Simulation summary

Task: estimate the r2SCAN meta-GGA result for KBaSiO3(OH) [P2_1].
Answer: me* 0.49 m_e

Task: estimate the r2SCAN+U result for SrMg30CoO32 [P4/mmm].
Answer: me* 26.00 m_e

Q: What does r2SCAN+rVV10 give for LiRhCl4 [P2/m]?
A: The me* is 1.50 m_e.

Q: What does r2SCAN meta-GGA give for strontium pyroniobate [Cmcm]?
A: The me* is 0.83 m_e.

Q: What does r2SCAN+rVV10 give for HgInSBr [P3m1]?
A: The me* is 0.21 m_e.

Q: What does r2SCAN meta-GGA give for Ba2Fe2As2N [C2/m]?
A: The me* is 1.40 m_e.

Q: What does r2SCAN meta-GGA give for LiTlSrO3 [P2_1/m]?
A: The me* is 0.37 m_e.

Q: What does r2SCAN+U+rVV10 give for Tl2Cu2MnBr6 [C2/m]?
A: The me* is 0.52 m_e.

Q: What does r2SCAN+U give for Sr2FeSbO6 [I4/m]?
A: The me* is 1.80 m_e.

Q: What does r2SCAN meta-GGA give for SrLaAuS3 [Cmcm]?
A: The me* is 0.33 m_e.

Task: estimate the r2SCAN+rVV10 result for Tl3CeAc2Se6 [C2/m].
Answer: me* 12.00 m_e

Q: What does r2SCAN+U+rVV10 give for α-VTeO4 [P21/c]?
A: The me* is 3.10 m_e.

Task: estimate the r2SCAN+rVV10 result for K2PdAt4 [P4/mmm].
Answer: me* 0.46 m_e

Task: estimate the r2SCAN+U result for NaUVO5 [C2/c].
Answer: me* 5.40 m_e

Q: What does r2SCAN+rVV10 give for Ba4SiBr4 [C2/m]?
A: The me* is 0.56 m_e.

Task: estimate the r2SCAN+U result for NaCe(CO3)2 [Pmc2_1].
Answer: me* 41.00 m_e

Task: estimate the r2SCAN+U result for BaMn(BO3)2 [R-3].
Answer: me* 3.50 m_e

Task: estimate the r2SCAN+U result for Sr3MnSi2O8 [P-3m1].
Answer: me* 0.45 m_e

Task: estimate the r2SCAN+rVV10 result for FrAgNpSe3 [Cmcm].
Answer: me* 4.70 m_e

Task: estimate the r2SCAN meta-GGA result for Ca2CuCoN2 [Pmmm].
Answer: me* 0.36 m_e

Q: What does r2SCAN+U give for monoclinic lanthanum cobalt manganite?
A: The me* is 1.40 m_e.

Q: What does r2SCAN+rVV10 give for LuSeCl [Pmmn]?
A: The me* is 1.00 m_e.

Q: What does r2SCAN+rVV10 give for FrK2Sb [Fm-3m]?
A: The me* is 0.15 m_e.

Task: estimate the r2SCAN+rVV10 result for Rb2DyYS4 [P2/m].
Answer: me* 0.56 m_e